Computed values

Task: estimate the r²SCAN ΔSCF result for an In atom (with a share of the trapped electrons; neighbours O at 2.13, 2.15, 2.19 and 2.33 Å; nearest metal Ga at 2.73 Å; 4.96 Å from the defect) at an O vacancy holding one H (charge -1; as H on metal; the missing O was bonded to 3 Ga; nearest metals Ga at 1.9 Å, Ga at 2.4 Å, Ga at 2.5 Å, Ga at 2.7 Å and Zn at 3.4 Å) in a-InGaZnO4 obtained at a quenching rate of 3 K ps⁻¹ (remark: not checked against measurements; a learned potential made the glass; it may ionize in a larger cell; metals trap two of the electrons, and in HSE06 such forms are almost never as stable as charge +1; without the cell's charged background, about 0.2 eV higher per unit of positive charge).
Answer: In 3d BE shift vs. mean In BE of the defect-free film -0.31 eV

Q: What does PBEsol (partly with r²SCAN force constants) + T-matrix and Boltzmann transport give for S_C in C (carbon) (Fd-3m, cubic) (charge +1, 1 unpaired electron, no free-carrier scattering, 1e20 defects/cm³) (remark: the same calculation in r2SCAN missed its lab check on dopants that give free carriers; leaves out scattering by the defect's spin or reorientation; from a small supercell, whose images affect the defect strongly; the force constants are rough)?
A: The drop in κ_lat at T = 300 K is 77 % and the 300 K thermal resistivity rise due to defects is 1.5 m K/kW.

Q: What does r²SCAN ΔSCF give for a Zn atom (neighbours O at 1.87, 1.89 and 1.99 Å; nearest metal Zn at 2.66 Å; 2.62 Å from the defect) at an O vacancy (charge +2; the missing O was bonded to 2 In and 2 Zn; nearest metals In at 2.5 Å, Zn at 2.6 Å, Zn at 2.6 Å, Zn at 2.6 Å and In at 2.7 Å) in amorphous multicomponent oxide with In, Ga and Zn cations in a mole ratio of 5:1:6 (remark: not checked against measurements; a learned potential made the glass; without the cell's charged background, about 0.2 eV higher per unit of positive charge)?
A: The Zn 2p BE shift vs. mean Zn BE of the defect-free film is 0.90 eV.

Q: What does DFT (PBEsol) give for the band of the antisymmetric N-H stretch of weakly hydrogen-bonded NH2 bonded to Si (4 modes per cell) at the reacting site before the step N-H* + SiMe3(NMe2) → N-SiMe2(NMe2)* + CH4 on β-Si3N4(0001) with 6.0 NH2 and 6.0 NH per nm² (1.5 nm² cell) (remark: not checked against measurements)?
A: The infrared band strength per cell for out-of-plane polarisation is 30 km/mol.

Task: estimate the HSE06 hybrid DFT result for B_Al in w-aluminum nitride (in its lowest form at each charge) (remark: not checked against measurements).
Answer: hydrostatic strain-induced shift in formation energy for charge state q = 0 at ΔV/V = -1.5% -207 meV, hydrostatic strain-induced shift in formation energy for charge state q = 0 at ΔV/V = +1.5% 200 meV, formation energy at -2% (001) biaxial strain relative to the unstrained crystal, q = 0 -437 meV, formation energy at +2% (001) biaxial strain relative to the unstrained crystal, q = 0 399 meV, change in defect formation energy at -1% strain under uniaxial stress along [100] for charge state 0, most favorable orientation -75 meV and change in defect formation energy at +1% strain under uniaxial stress along [100] for charge state 0, most favorable orientation 74 meV

Q: What does r²SCAN+rVV10 give for a shorted capacitor of wurtzite Zn0.67Mg0.33O (0001) between N-ended NbN(111) electrodes (8 cation planes thick, ordered alloy with zigzag chains of the rarer cation, rock-salt NbN strained to fit the film, abrupt single-domain model) (remark: not checked against measurements; an electrode reconstructed; a band edge is near the Fermi level in r2SCAN+rVV10, so carriers may spill into the film)?
A: The out-of-plane E-field in the film (negative if depolarizing) is 1.2 MV/cm.

Task: estimate the ωB97M-V/SMD//B3LYP-D4 result for the aqueous cleavage of the Al-O bond of [Al(OH)3-OSi(OH)3]⁻ (a cluster model of a silicate of Al) by HF (3 further explicit waters, etchant at 1 mol/L, a path on which the metal first binds the new group) (remark: this method missed its lab check; the change with temperature is unreliable; the metal has fewer neighbors than in many solids, so may react far more easily than its film; the metal may hold too few waters; ωB97M-V's barriers on metals are below measured ones; forms with a further bridge, which can be much lower, were left out).
Answer: effective activation Gibbs energy at 80 °C (maximum rise above the lowest preceding minimum, reactants included) 69.8 kJ/mol and base-10 logarithm of the per-bond Eyring rate in s⁻¹ at 80 °C and an etchant concentration of 1 mol L⁻¹ 2.5

Q: What does HSE06 (partly with r²SCAN force constants) + T-matrix and Boltzmann transport give for Cd_Si in 4H-silicon carbide (4H polytype, hexagonal (h) Si site, charge -2, no free-carrier scattering, 1e20 defects/cm³) (remark: the same calculation in r2SCAN missed its lab check on dopants that give free carriers; the defect's scattering is probably a little low; from a small supercell, whose images affect the defect strongly)?
A: The ⟨τph-def⁻¹⟩ at 2 THz (IFC perturbation only) is 0.074 ns⁻¹, the ⟨τph-def⁻¹⟩ at 3 THz (IFC perturbation only) is 0.40 ns⁻¹, the ⟨τph-def⁻¹⟩ at 4 THz (IFC perturbation only) is 1.6 ns⁻¹, the ⟨τph-def⁻¹⟩ at 6 THz (IFC perturbation only) is 26 ns⁻¹, the ⟨τph-def⁻¹⟩ at 8 THz (IFC perturbation only) is 140 ns⁻¹ and the ⟨τph-def⁻¹⟩ at 12 THz (IFC perturbation only) is 75 ns⁻¹.